DFT results

Compound  Symmetry  System  Theory  Result
rutile germanium(IV) oxide  #136  +1.5% biaxial strain in the (001) plane  rigid-ion Morse (force field)  strain energy 6.231 meV atom⁻¹; average in-plane normal stress (+ tensile, − compressive) 6.814 GPa
cubic zinc telluride  -  +1% biaxial strain in the (111) plane, other dimensions held  DFT-PBEsol  strain energy 1.098 meV atom⁻¹
zinc-blende cadmium(II) selenide  #216  -1.6% uniaxial strain along [001]  MACE-MPA-0 (machine-learned potential)  strain energy 0.445 meV atom⁻¹; stress along the uniaxial loading direction (positive for tension) -0.288 GPa
NaCl-type calcium monosulfide  -  -1.6% biaxial strain in the (111) plane  DFT (LDA)  strain energy 4.531 meV atom⁻¹; average in-plane normal stress (+ tensile, − compressive) -2.094 GPa
caesium auride  #221  +1% biaxial strain in the (001) plane  PET-OMat-S (machine-learned potential)  strain energy 0.575 meV atom⁻¹; average in-plane normal stress (+ tensile, − compressive) 0.219 GPa
3R-calcium disilicide  -  +2.4% uniaxial strain along [1-100], other dimensions held  PET-OMat-S (machine-learned potential)  strain energy 5.180 meV atom⁻¹; stress along the uniaxial loading direction (positive for tension) 2.903 GPa
GaAlSb2  #115  +2.4% biaxial strain in the (001) plane  PET-OMAD-S (machine-learned potential)  strain energy 7.283 meV atom⁻¹; average in-plane normal stress (+ tensile, − compressive) 1.687 GPa
potassium metatantalate  #221  +2.4% biaxial strain in the (001) plane, other dimensions held  DFT-r2SCAN  strain energy 22.25 meV atom⁻¹; average in-plane normal stress (+ tensile, − compressive) 11.30 GPa
SnSi3  P3m1  -2.4% biaxial strain in the (0001) plane, other dimensions held  vdW-DF-cx  strain energy 16.15 meV atom⁻¹; average in-plane normal stress (+ tensile, − compressive) -4.676 GPa
AlBN2  #160  -0.8% biaxial strain in the (0001) plane  SevenNet-0 (machine-learned potential)  strain energy 1.717 meV atom⁻¹; average in-plane normal stress (+ tensile, − compressive) -4.278 GPa
KZnAs  #194  +1.5% uniaxial strain along [0001], other dimensions held  PET-OMat-S (machine-learned potential)  strain energy 0.734 meV atom⁻¹; stress along the uniaxial loading direction (positive for tension) 0.554 GPa
wurtzite SiGe  #186  +1.2% biaxial strain in the (0001) plane  Tersoff (force field)  strain energy 3.766 meV atom⁻¹; average in-plane normal stress (+ tensile, − compressive) 2.321 GPa